compound, system, method, remark, energy barrier to lateral sliding of the layers [meV per unit cell], areal sliding energy barrier [meV Å⁻²]
α-In2Se3 homobilayer (both tetrahedrally coordinated sides at the interface) switching from AcBbA BcCaB to AcBbA CaAbC by interlayer sliding, "under +1% biaxial strain, stacking listed bottom to top, anions in uppercase", LDA, "not checked against measurements; a layer's own planes slip at some shifts, so it may keep its form only by symmetry; a change to the β form may be easier than sliding", 23.44, 1.673